First-principles data

Crystal & Symmetry & System & Theory & Remark & Result \\
\hline
iron & Im-3m & under [111] uniaxial tensile stress & PBEsol & functionals differ widely for this metal & true stress at 1% elongation 3.11 GPa; true stress at 2.5% elongation 6.99 GPa; true stress at 5% elongation 11.6 GPa; true stress at 7.5% elongation 14.6 GPa; true stress at 10% elongation 18.1 GPa; true stress at 12.5% elongation 21.8 GPa \\
ruthenium metal & P6_3/mmc & uniaxial tension along [0001] superimposed on a constant hydrostatic pressure of 8 GPa, other stress components relaxed, stress and strain relative to the hydrostatic state & PBEsol & - & true stress at 1% elongation 6.40 GPa; true stress at 2.5% elongation 15.5 GPa; true stress at 5% elongation 29.0 GPa; true stress at 7.5% elongation 40.4 GPa \\